Calculated properties

r2SCAN+rVV10 predicts that an antipolar Pbca ZrO2 (010) slab in vacuum (4 cation layers) (10.1 x 5.3 x 5.1 Å reference cell for hkl, uncovered surfaces) (remark: this method missed its lab check) has an interlayer relaxation between cation layers 1 and 2 relative to the bulk (numbered from the surface, averaged over both faces) of -4.5 % and an interlayer relaxation between cation layers 2 and 3 relative to the bulk (numbered from the surface, averaged over both faces) of 1.1 %.
r2SCAN+rVV10 predicts that an M-phase (P21/c) Hf0.5Zr0.5O2 (110) film with 8 layers of metal ions and vacuum on both sides (alternating Hf/Zr layers, NH substituted for O at 3 site(s) per 38 Å² cell on each side) (remark: not checked against measurements) has an interlayer relaxation between cation layers 1 and 2 relative to the bulk (numbered from the surface, averaged over both faces) of -10.1 %, an interlayer relaxation between cation layers 2 and 3 relative to the bulk (numbered from the surface, averaged over both faces) of 2.0 %, an interlayer relaxation between cation layers 3 and 4 relative to the bulk (numbered from the surface, averaged over both faces) of -2.4 % and an interlayer relaxation between cation layers 4 and 5 relative to the bulk (numbered from the surface, averaged over both faces) of 1.5 %.
r2SCAN+rVV10 gives an M-phase (P21/c) HfO2 (-111) film with 5 layers of metal ions and vacuum on both sides (both surfaces substituted, each with 1 × (3 O → 2 N) per 44 Å²) (remark: not checked against measurements) an interlayer relaxation between cation layers 1 and 2 relative to the bulk (numbered from the surface, averaged over both faces) of -1.3 % and an interlayer relaxation between cation layers 2 and 3 relative to the bulk (numbered from the surface, averaged over both faces) of 0.4 %.
r2SCAN+rVV10 gives an unsupported (001) slab of rutile GeO2 (space group P42/mnm) containing 16 cation layers (before adsorption) (remark: this method missed its lab check) an interlayer relaxation between cation layers 1 and 2 relative to the bulk (numbered from the surface, averaged over both faces) of -26.4 %, an interlayer relaxation between cation layers 2 and 3 relative to the bulk (numbered from the surface, averaged over both faces) of 17.1 %, an interlayer relaxation between cation layers 3 and 4 relative to the bulk (numbered from the surface, averaged over both faces) of -8.2 %, an interlayer relaxation between cation layers 4 and 5 relative to the bulk (numbered from the surface, averaged over both faces) of 4.9 %, an interlayer relaxation between cation layers 5 and 6 relative to the bulk (numbered from the surface, averaged over both faces) of -2.6 % and an interlayer relaxation between cation layers 6 and 7 relative to the bulk (numbered from the surface, averaged over both faces) of 1.6 %.
r2SCAN+rVV10 gives a free-standing (110) film of 6 cation layers cut from rutile (P42/mnm) TiO2 (2×1 cell, bare) (remark: this method missed its lab check) an interlayer relaxation between cation layers 1 and 2 relative to the bulk (numbered from the surface, averaged over both faces) of 0.3 %, an interlayer relaxation between cation layers 2 and 3 relative to the bulk (numbered from the surface, averaged over both faces) of 2.5 % and an interlayer relaxation between cation layers 3 and 4 relative to the bulk (numbered from the surface, averaged over both faces) of -0.3 %.
r2SCAN+rVV10 predicts that a freestanding (100)-oriented film of θ-phase Al2O3 (C2/m, 6 cation layers thick) (indexing cell 11.8 × 2.9 × 5.6 Å, surface cell 2×1, HCl coverage per face: 2 per 33 Å²) (remark: not checked against measurements) has an interlayer relaxation between cation layers 1 and 2 relative to the bulk (numbered from the surface, averaged over both faces) of 0.4 %, an interlayer relaxation between cation layers 2 and 3 relative to the bulk (numbered from the surface, averaged over both faces) of 0.0 % and an interlayer relaxation between cation layers 3 and 4 relative to the bulk (numbered from the surface, averaged over both faces) of 0.0 %.
r2SCAN+rVV10 gives a substrate-free film of 10 cation layers cut parallel to (11-20) from a wurtzite-type GaN crystal (P63mc) (εxx = εyy = +2%, clean slab) (remark: this method missed its lab check) an interlayer relaxation between cation layers 1 and 2 relative to the bulk (numbered from the surface, averaged over both faces) of -17.9 %, an interlayer relaxation between cation layers 2 and 3 relative to the bulk (numbered from the surface, averaged over both faces) of 4.5 %, an interlayer relaxation between cation layers 3 and 4 relative to the bulk (numbered from the surface, averaged over both faces) of -1.3 %, an interlayer relaxation between cation layers 4 and 5 relative to the bulk (numbered from the surface, averaged over both faces) of 0.3 % and an interlayer relaxation between cation layers 5 and 6 relative to the bulk (numbered from the surface, averaged over both faces) of -0.2 %.
r2SCAN+rVV10 predicts that a free-standing (10-10) film of 6 cation layers cut from wurtzite (P63mc) ZnO (2×1 cell, with 2 H2O taken up on each face per 34 Å² cell) (remark: not checked against measurements) has an interlayer relaxation between cation layers 1 and 2 relative to the bulk (numbered from the surface, averaged over both faces) of 0.6 %, an interlayer relaxation between cation layers 2 and 3 relative to the bulk (numbered from the surface, averaged over both faces) of 0.1 % and an interlayer relaxation between cation layers 3 and 4 relative to the bulk (numbered from the surface, averaged over both faces) of 0.1 %.